First-principles data

compound  case  functional  remark  activation barrier in the forward direction [eV]  barrier height for the reverse reaction [eV]  reaction energy ΔE_r (E_FS − E_IS) [eV]
SiO2 on (001) silicon (model 2)  Si dangling bond (backed by three Si, a centre of the Pb family) near the interface, 1.2 Å into the Si from interface 2, total charge 0, reaction: Si• + H2 → Si-H + H  RPBE  one path at one site in one model; the released atom ends up bonded, not free; the same calculation in HSE06 missed its lab check  0.34  0.44  -0.10
a C dangling bond (backed by three Si) near the interface of SiO2 on the polar faces of 4H-SiC  0.8 Å into the 4H-SiC from interface 2, the C face, (000-1), of 4H-SiC against SiO2, total charge 0, reaction: C-H + H′2 → C-H′ + HH′  hybrid DFT (HSE06)  one path at one site in one model; this method missed its lab check  3.62  3.62  0.00
oxygen vacancy (V_O) close to the interface between amorphous SiO2 and amorphous InGaZnO4 (model 2)  1.8 Å into the amorphous SiO2 from interface 1, total charge 0, reaction: Si-Si + H2 → Si-H + H-Si  DFT (r2SCAN)  one path at one site in one model; not checked against measurements  1.56  3.38  -1.82